DFT results

According to DFT (PBEsol), Pb3Zr2TiO9 in Pm, No. 6 (under biaxial strain of +0.8% in the (010) plane) has an E_strain of 1.065 meV/atom and a half-trace of the in-plane stress tensor (compression negative) of 1.579 GPa.
According to DFT (PBEsol), AlSi3 in P-6m2, No. 187 has a volume of 15 A^3/atom.